Computed values

compound; space group; system; method; remark; result
β-silicon nitride; -; Ga dopant on a Si site, charge 0, spin 1/2, about Cs symmetry, nucleus: Si with 4 N at 1.69 to 1.75 Å, 4.45 Å from the atom with the most spin, mean of 2 alike; HSE06 hybrid DFT; -; net spin on the atom (in its Voronoi cell) 0.000 electrons
4H-silicon carbide; -; P dopant on a C site complexed with a missing C atom, 4H polytype, charge +2, spin 1/2, on the quasi-cubic site of C and the quasi-cubic site of C, about C1 symmetry, nucleus: P with 4 Si at 2.16 to 2.21 Å, part of the defect, 3.56 Å from the atom with the most spin; r²SCAN on HSE06 geometries; -; net spin on the atom (in its Voronoi cell) 0.005 electrons
diamond cubic silicon; -; Zn at a substitutional site complexed with a vacancy, charge -1, spin 1/2, about Cs symmetry, nucleus: Si with 3 Si at 2.36 to 2.40 Å and 1 Zn at 2.72 Å, 4.13 Å from the atom with the most spin, mean of 2 alike; DD-PBE0 on HSE06 geometries; -; net spin on the atom (in its Voronoi cell) 0.043 electrons
low quartz (silica); -; As dopant on a Si site, charge 0, spin 1/2, about C2 symmetry, nucleus: Si with 4 O at 1.61 to 1.62 Å, 4.73 Å from the atom with the most spin, mean of 2 alike; DD-PBE0 on HSE06 geometries; this charge is never the stable one; net spin on the atom (in its Voronoi cell) 0.000 electrons
zircon-type hafnium silicate; -; missing O atom, charge -3, spin 1/2, about Cs symmetry, nucleus: Hf with 8 O at 2.09 to 2.38 Å, 5.79 Å from the atom with the most spin; r²SCAN on HSE06 geometries; the state is in doubt; net spin on the atom (in its Voronoi cell) 0.015 electrons
bixbyite In2O3; Ia-3; F on O's site next to a vacancy of In, charge -1, spin 1/2, on the In site with 6 O at a mean 2.19 Å, about C1 symmetry, nucleus: In with 6 O at 2.05 to 2.28 Å, 2.28 Å from the atom with the most spin; DD-PBE0 on HSE06 geometries; this charge is never the stable one; net spin on the atom (in its Voronoi cell) -0.005 electrons
rutile (titanium dioxide); -; F dopant on an O site, charge 0, spin 1/2, about Cs symmetry, nucleus: Ti with 6 O at 1.91 to 2.03 Å, 3.54 Å from the atom with the most spin; DD-PBE0 on HSE06 geometries; -; net spin on the atom (in its Voronoi cell) 0.023 electrons
α-germanium; -; vacancy complexed with a vacancy, at the measured lattice, charge -2, spin 1, about C2h symmetry, nucleus: Ge with 4 Ge at 2.45 to 2.52 Å, 2.52 Å from the atom with the most spin, mean of 4 alike; r²SCAN on HSE06 geometries; "the ground state is unsure; probably depends on the cell's size"; net spin on the atom (in its Voronoi cell) 0.041 electrons
zinc-blende gallium arsenide; F-43m; missing Ga atom complexed with an interstitial H atom, charge -1, spin 1/2, about Cs symmetry, nucleus: Ga with 4 As at 2.46 to 2.49 Å, 2.47 Å from the atom with the most spin, mean of 2 alike; r²SCAN on HSE06 geometries; probably depends on the cell's size; net spin on the atom (in its Voronoi cell) 0.027 electrons
HZO; Pc; Al dopant on a Hf site, polar orthorhombic phase, Hf and Zr in alternate (001) planes, charge 0, spin 1/2, about C1 symmetry, nucleus: Hf with 7 O at 2.01 to 2.44 Å, 2.44 Å from the atom with the most spin; r²SCAN on HSE06 geometries; a lower, rearranged state exists; net spin on the atom (in its Voronoi cell) -0.008 electrons
zinc-blende gallium phosphide; F-43m; missing Ga atom, charge -2, spin 1/2, about C3v symmetry, nucleus: P with 3 Ga at 2.32 to 2.34 Å, 3.64 Å from the atom with the most spin, mean of 3 alike; PBEsol on HSE06 geometries; -; net spin on the atom (in its Voronoi cell) 0.043 electrons
zinc-blende SiGe; -; missing Si atom complexed with an interstitial H atom, an ordered alloy, charge -2, spin 1/2, about Cs symmetry, nucleus: Si with 4 Ge at 2.40 to 2.43 Å, 4.47 Å from the atom with the most spin, mean of 2 alike; r²SCAN on HSE06 geometries; -; net spin on the atom (in its Voronoi cell) 0.012 electrons
monoclinic hafnium oxide; -; F dopant on an O site complexed with an interstitial H atom, charge +1, spin 1/2, on the O site with 3 Hf at a mean 2.08 Å, about C1 symmetry, nucleus: Hf with 7 O at 2.03 to 2.29 Å, 3.53 Å from the atom with the most spin; HSE06 hybrid DFT; this charge is never the stable one; "net spin on the atom (in its Voronoi cell) 0.012 electrons; net d spin on the atom (in its PAW sphere) 0.012 electrons"
disilicon dinitride oxide; Cmc21; C dopant on a N site complexed with a missing O atom, charge 0, spin 1/2, about C1 symmetry, nucleus: Si with 2 N at 1.76 to 1.77 Å and 1 C at 1.84 Å, 1.84 Å from the atom with the most spin; HSE06 hybrid DFT; -; "net spin on the atom (in its Voronoi cell) 0.011 electrons; net s spin on the atom (in its PAW sphere) -0.004 electrons; net p spin on the atom (in its PAW sphere) -0.012 electrons; net d spin on the atom (in its PAW sphere) 0.012 electrons"